Q: What does r²SCAN + spin-orbit coupling give for electrons in Ca3Ti2O7 in Cmc21?
A: The (S²σ/τ)_max at T = 300 K is 11 ×10¹⁰ W/(m K² s), the (S²σ/τ)_max at T = 600 K is 22 ×10¹⁰ W/(m K² s) and the (S²σ/τ)_max at T = 900 K is 32 ×10¹⁰ W/(m K² s).

Q: What does r²SCAN + spin-orbit coupling give for electrons as charge carriers in InBi3Ag4S8 in No. 166 (remark: The undoped crystal's own electrons and holes change the coefficient by 10 μV/K or more up to 10²⁰ per cm³ at 300 K, up to 10²⁰ at 600 K and up to 10²⁰ at 900 K, and the second set's often at heavier doping and lower temperature too. Those values, of which some even have their sign reversed, hang on the overlap, and on giving electrons and holes the same relaxation time. r2SCAN can close a real gap. HSE06 gives these bands a gap of 0.06 eV)?
A: The (S²σ/τ)_max at T = 300 K is 0.99 ×10¹⁰ W/(m K² s), the (S²σ/τ)_max at T = 600 K is 2.9 ×10¹⁰ W/(m K² s) and the (S²σ/τ)_max at T = 900 K is 5.7 ×10¹⁰ W/(m K² s).

Task: estimate the HSE06 + spin-orbit coupling result for holes in Mg3Al2N4 in C2/c.
Answer: (S²σ/τ)_max at T = 300 K 15 ×10¹⁰ W/(m K² s), (S²σ/τ)_max at T = 600 K 30 ×10¹⁰ W/(m K² s) and (S²σ/τ)_max at T = 900 K 41 ×10¹⁰ W/(m K² s)

Q: What does r²SCAN + spin-orbit coupling give for electrons as charge carriers in InLaO3 in No. 74?
A: The (S²σ/τ)_max at T = 300 K is 2.9 ×10¹⁰ W/(m K² s), the (S²σ/τ)_max at T = 600 K is 7.9 ×10¹⁰ W/(m K² s) and the (S²σ/τ)_max at T = 900 K is 14 ×10¹⁰ W/(m K² s).

Q: What does HSE06 + spin-orbit coupling give for valence-band holes in Rb2As3 in No. 69?
A: The (S²σ/τ)_max at T = 300 K is 3.4 ×10¹⁰ W/(m K² s), the (S²σ/τ)_max at T = 600 K is 8.9 ×10¹⁰ W/(m K² s) and the (S²σ/τ)_max at T = 900 K is 14 ×10¹⁰ W/(m K² s).

Task: estimate the HSE06 + spin-orbit coupling result for electrons as charge carriers in SnNa3Si3O9F in No. 12.
Answer: (S²σ/τ)_max at T = 300 K 3.0 ×10¹⁰ W/(m K² s), (S²σ/τ)_max at T = 600 K 8.2 ×10¹⁰ W/(m K² s) and (S²σ/τ)_max at T = 900 K 15 ×10¹⁰ W/(m K² s)

Q: What does HSE06 + spin-orbit coupling give for holes in BaZrGe2O7 in C2?
A: The (S²σ/τ)_max at T = 300 K is 14 ×10¹⁰ W/(m K² s), the (S²σ/τ)_max at T = 600 K is 24 ×10¹⁰ W/(m K² s) and the (S²σ/τ)_max at T = 900 K is 25 ×10¹⁰ W/(m K² s).

Q: What does HSE06 + spin-orbit coupling give for electrons as charge carriers in NbCuN2 in No. 166?
A: The (S²σ/τ)_max at T = 300 K is 13 ×10¹⁰ W/(m K² s), the (S²σ/τ)_max at T = 600 K is 45 ×10¹⁰ W/(m K² s) and the (S²σ/τ)_max at T = 900 K is 88 ×10¹⁰ W/(m K² s).